First-principles data

Formula	Space group	System	Theory	Remark	ΔE_sub [eV]
GaAlNP	Pmc2_1, No. 26	carbon substituting for nitrogen, substitution level 1/8	hybrid DFT (HSE06)	doubtful: it includes the strain energy of another functional's geometry	2.89